## ScTaN2 (P63/mmc)
r2SCAN results
strain ε of the best symmetry-retaining coincidence lattice with AlN(0001): 1.6 %
area of the smallest interface cell matching the AlN(0001) substrate to within 2%: 8 Å²
misfit strain for the best simple symmetry-preserving match to AlN(0001): 1.6 %
lattice mismatch strain with the AlN(0001) substrate at the best simple match: 1.6 %